Calculated properties

GeI2/PtS2 bilayer by r2SCAN+rVV10 with HSE06 band edges (remark: this method failed a lab check: barrier for holes) => band offset VBM(PtS2) − VBM(GeI2) -0.594 eV